Relaxed structures from a DFT study of a free-standing 1.56 nm diameter [001] nanowire of ZrSi2 (Cmcm); 42 atoms per repeat

They can include metastable forms, forms that only their symmetry keeps from distorting, and reference structures, such as a clean host or a free molecule. Many lattices were held, and may come from another functional.

A wire (28 Si and 14 Zr atoms), relaxed in PBEsol:
42
Lattice="3.664 0 0 0 26 0 0 -13 22.5167" pbc="T F F"
Si 2.746 4.887 4.574
Si 0.914 6.626 4.985
Si 2.746 8.353 5.054
Si 0.914 9.811 5.351
Si 0.914 4.122 5.912
Zr 2.746 6.317 7.225
Zr 2.746 10.243 7.344
Zr 2.747 2.753 7.455
Si 0.914 8.31 7.745
Si 0.915 0.721 8.096
Si 0.914 12.237 8.107
Si 0.914 4.594 8.256
Si 2.746 8.288 9.395
Si 2.747 0.898 9.582
Si 2.746 12.007 9.598
Si 2.746 4.622 9.759
Zr 0.914 6.491 10.314
Zr 0.914 10.09 10.261
Zr 0.914 2.768 10.351
Zr 0.914 -0.745 10.499
Zr 0.915 13.682 10.474
Si 2.746 6.482 12.446
Si 0.914 8.305 12.448
Si 2.746 10.081 12.404
Si 0.914 11.932 12.428
Si 2.747 -0.723 12.525
Si 0.915 0.959 12.504
Si 2.747 2.84 12.478
Si 0.914 4.656 12.485
Si 2.746 13.636 12.485
Zr 2.746 1.096 14.544
Zr 2.746 11.829 14.478
Zr 2.746 4.66 14.593
Zr 2.746 8.299 14.576
Si 0.914 2.803 15.432
Si 0.914 6.485 15.42
Si 0.914 10.144 15.409
Si 2.746 2.666 16.927
Si 2.746 10.303 16.896
Si 2.746 6.492 17.095
Zr 0.914 4.622 17.47
Zr 0.914 8.357 17.473

A wire (28 Si and 14 Zr atoms), relaxed in PBEsol:
42
Lattice="3.664 0 0 0 26 0 0 -13 22.5167" pbc="T F F"
Si 2.748 4.766 4.584
Si 2.748 8.23 4.599
Si 0.916 6.497 4.924
Si 0.916 9.211 5.734
Si 0.916 3.82 5.75
Zr 2.748 6.492 7.123
Zr 2.748 2.759 7.424
Zr 2.748 10.242 7.421
Si 0.916 0.743 8.103
Si 0.916 4.674 8.077
Si 0.916 8.323 8.061
Si 0.916 12.257 8.105
Si 2.748 0.945 9.596
Si 2.748 4.666 9.596
Si 2.748 8.333 9.584
Si 2.748 12.053 9.597
Zr 0.916 2.844 10.311
Zr 0.916 6.5 10.314
Zr 0.916 10.153 10.31
Zr 0.916 -0.709 10.494
Zr 0.916 13.708 10.494
Si 2.748 2.879 12.446
Si 2.748 10.12 12.445
Si 2.748 -0.684 12.509
Si 0.916 1.012 12.475
Si 0.916 4.674 12.468
Si 2.748 6.5 12.451
Si 0.916 8.326 12.467
Si 0.916 11.986 12.474
Si 2.748 13.683 12.509
Zr 2.748 1.137 14.515
Zr 2.748 11.861 14.514
Zr 2.748 4.682 14.592
Zr 2.748 8.318 14.592
Si 0.916 2.828 15.429
Si 0.916 6.5 15.428
Si 0.916 10.171 15.43
Si 2.748 2.688 16.919
Si 2.748 10.312 16.919
Si 2.748 6.5 17.106
Zr 0.916 4.634 17.481
Zr 0.916 8.366 17.481

A wire (28 Si and 14 Zr atoms), relaxed in r2SCAN:
42
Lattice="3.664 0 0 0 26 0 0 -13 22.5167" pbc="T F F"
Si 2.746 4.847 4.495
Si 0.914 6.586 4.874
Si 2.746 8.369 4.95
Si 0.914 9.801 5.234
Si 0.914 4.128 5.849
Zr 2.746 6.333 7.135
Zr 2.746 10.268 7.247
Zr 2.746 2.733 7.378
Si 0.914 8.331 7.76
Si 0.914 0.674 8.031
Si 0.914 12.295 8.044
Si 0.914 4.591 8.195
Si 2.746 8.307 9.35
Si 2.746 0.868 9.492
Si 2.746 12.043 9.497
Si 2.746 4.612 9.668
Zr 0.914 2.749 10.332
Zr 0.914 6.485 10.31
Zr 0.914 10.12 10.255
Zr 0.914 -0.753 10.49
Zr 0.914 13.691 10.473
Si 2.746 10.086 12.424
Si 0.914 11.973 12.447
Si 2.746 -0.753 12.548
Si 0.914 0.93 12.508
Si 2.746 2.843 12.488
Si 0.914 4.653 12.507
Si 2.746 6.48 12.476
Si 0.914 8.312 12.467
Si 2.746 13.676 12.514
Zr 2.746 11.84 14.504
Zr 2.746 1.089 14.563
Zr 2.746 4.65 14.648
Zr 2.746 8.305 14.624
Si 0.914 2.772 15.542
Si 0.914 10.175 15.519
Si 0.914 6.484 15.576
Si 2.746 2.61 17.011
Si 2.746 10.342 16.981
Si 2.746 6.486 17.283
Zr 0.914 4.587 17.578
Zr 0.914 8.383 17.582
